Computed values

| Crystal | Symmetry | System | Functional | Formation energy [eV] |
|---|---|---|---|---|
| BiI | P-1 | neutral Bi vacancy (site 4 of 4), 32-atom cell, Bi-rich | r²SCAN+D3(BJ) | 1.37 |